Simulation summary

Within HSE, a two-dimensional crystal of In$_{2}$PbF$_{4}$ (I4/mmm) (N = 2 layers) is found to have a calculated band gap of 1.59 eV. The (110) surface plane of RuPtNi$_{2}$ (P4/mmm) (11.2 Å thick) was studied in HSE, where its mean density of states in a window of roughly ±0.2 eV centred on E$_{F}$ equals 0.644 states/eV per atom. Mg$_{3}$PdAl$_{3}$Sn$_{2}$ (P$\bar{6}$2m) was studied in r²SCAN, where its V/N equals 20.0 Å³ per atom. The (11$\bar{2}$0) surface plane of Cd$_{2}$Zn$_{3}$STe$_{4}$ (R3m) (6.5 Å thick) was studied in r2SCAN+rVV10, where its conduction band minimum below the vacuum level equals 3.54 eV. Bi$_{2}$SiO$_{5}$ (Cmc2$_{1}$) was studied in GW (G₀W₀@HSE06), where its calculated band gap equals 4.42 eV. A Pb dopant on a Ga site (Pb$_{\mathrm{Ga}}$) in GaAlB$_{2}$As$_{4}$ (Amm2) (1/4 substitution) was studied in PET-OMat-S+D3(BJ) (machine-learned potential), where its substitution energy equals 2.20 eV. The (11$\bar{2}$0) surface plane of W$_{2}$Al (P$\bar{3}$m1) (11.1 Å thick) was studied in HSE (remark: doubtful: it includes the strain energy of another functional's geometry), where its surface energy σ equals 2.76 J/m². Within rev-vdW-DF2, the (11-20) surface of IrNiSi4 (R-3m) (3.9 Å film) is found to have a work function φ of 4.89 eV. Within GGA-PBEsol, an Ag dopant on a Ni site (Ag$_{\mathrm{Ni}}$) in D011 NiAl$_{3}$ (1/8 substitution) is found to have a mean density of states in a window of roughly ±0.4 eV centred on E$_{F}$ of 0.288 states/eV per atom. Neutral Cu on the Rh site (Cu$_{\mathrm{Rh}}$) in Rh$_{4}$Cu$_{5}$ (I4/mmm) (rhodium-rich, 27 atoms/cell) was studied in GGA-PBEsol, where its energy of formation equals -0.20 eV. The (101) surface plane of Nb$_{5}$Mo$_{4}$Fe (P4/mmm) (9.3 Å thick) was studied in r²SCAN, where its spin polarization around the Fermi energy equals -8.13 %. Within r²SCAN, the (001) surface plane of YbNiGa (Pnma) (3.7 Å thick) is found to have a calculated band gap of 0.00 eV. Within GGA-PBEsol, Pt$_{3}$Te$_{8}$ (R$\bar{3}$) is found to have an elastic modulus C$_{33}$ of 142.2 GPa, an elastic modulus C$_{44}$ of 43.46 GPa, a Poisson's ratio (Hill) of 0.285, an isotropic aggregate V$_{P}$ of 3.517 km s⁻¹, a polycrystalline shear wave velocity of 1.929 km s⁻¹ and a Debye characteristic temperature from elastic data of 220.4 K. Pb substituting for Tl in AgCuTl2Cl6 (I4/mmm) (1 in 8) was studied in HSE (remark: doubtful: it includes the strain energy of another functional's geometry), where its substitution energy equals -0.87 eV. Within r²SCAN, the (100) surface plane of MnCo$_{5}$Zn$_{2}$ (I4/mmm) (10.0 Å thick) is found to have a work function φ of 4.71 eV. Within rMS-RPBEl, a sheet of PtVMoSe6 (Cm) (2 layers) is found to have a mean density of states in a window of roughly ±0.2 eV centred on E$_{F}$ of 0.407 states/eV per atom. Within r²SCAN, neutral Ag on the Co site (Ag$_{\mathrm{Co}}$) in Co$_{2}$AgZn$_{9}$ (P4/mmm) (48-atom simulation cell) is found to have an average outward displacement of the defect's nearest neighbors of 0.098 angstrom and a maximum atomic displacement in the host lattice of 0.130 angstrom. K$_{3}$Na$_{3}$Pt$_{3}$SbTe$_{5}$ (Cm) (near pair) was studied in PET-OMat-S+D3(BJ) (machine-learned potential), where its pair interaction energy E$_{int}$ (negative values indicate attraction) equals -0.010 eV. Within optB88-vdW, the (110) surface plane of BaScZn$_{2}$ (P4/mmm) (5.0 Å thick) is found to have a work function φ of 1.81 eV. Within HSE06+D3, a two-dimensional crystal of Hf$_{2}$SnS$_{6}$ (P$\bar{3}$1m) (N = 3 layers) is found to have a mean nearest-neighbor separation of 2.545 angstrom, a height difference Δz between the highest and lowest atoms of 15.17 angstrom and a mean layer spacing of 6.137 angstrom. A Sn dopant on a Sb site (Sn$_{\mathrm{Sb}}$) (site 1 of 3) in Ca$_{2}$TiPd$_{3}$Sb$_{4}$ (C222) (1/12 substitution) was studied in r²SCAN (remark: doubtful), where its cell spin magnetic moment equals 1.445 μ_B. Within rev-vdW-DF2, a Sb dopant on a N site (Sb$_{\mathrm{N}}$) (3-fold site) in P$_{4}$N$_{6}$O (Pnnm) (1/24 substitution) is found to have a calculated maximum bandgap in the neighbourhood of the Fermi energy of 3.035 eV and a calculated energy gap between occupied and unoccupied states of 3.035 eV. Within HSE, a neutral Ba vacancy (site 2 of 3) in Ba4Bi2O (P21/m) (28-atom cell, from the pure elements) (remark: doubtful: it includes the strain energy of another functional's geometry) is found to have an energy of formation of 3.29 eV. Within r2SCAN+rVV10, the (11$\bar{2}$0) surface plane of Sc$_{4}$NiCu$_{2}$Ga (R$\bar{3}$m) (9.1 Å thick) is found to have a mean density of states in a window of roughly ±0.2 eV centred on E$_{F}$ of 0.676 states/eV per atom.